DFT results

| Crystal | Symmetry | System | Functional | Substitution energy E<sub>sub</sub> [eV] |
|---|---|---|---|---|
| rhombohedral Ti<sub>8</sub>C<sub>5</sub> | R-3m | B atom occupying a C lattice site (B<sub>C</sub>) (site 2 of 3), substitution level 1/10 | DFT-PBE | 1.20 |
| PbI2 | - | Tl substituting for Pb in a sheet, 1 in 12 | DFT-PBEsol | 1.12 |
| trigonal SnGe<sub>2</sub>SeTe<sub>2</sub> | P3m1 | Sb atom occupying a Te lattice site (Sb<sub>Te</sub>) (3-fold site), substitution level 1/8 | PET-OMAD-S (machine-learned potential) | 0.52 |
| Co3Ni2Si10 | P-1 | Fe substituting for Ni, 1 in 4 | PET-OMat-S (machine-learned potential) | 0.35 |